Simulation summary

r²SCAN predicts that an In atom (neighbours O at 2.09, 2.14 and 2.31 Å; nearest metal Ga at 3.15 Å; 3.17 Å from the defect) with the most spin in its sphere at an O vacancy holding one H (charge 0; as H on metal; the missing O was bonded to 2 In and 1 Ga; nearest metals Ga at 1.6 Å, In at 2.3 Å, In at 3.2 Å, Ga at 3.3 Å and In at 3.6 Å) in low-density amorphous InGaZnO₄ (4.75 g/cm³) (remark: a learned potential made the glass; this form is never the stable one in HSE06) has an integrated s spin density within the atom's PAW sphere of 0.241 electrons, a p-projected spin density integrated over the atomic PAW sphere of 0.065 electrons and a d component of the site-projected spin magnetisation (PAW sphere) of 0.002 electrons.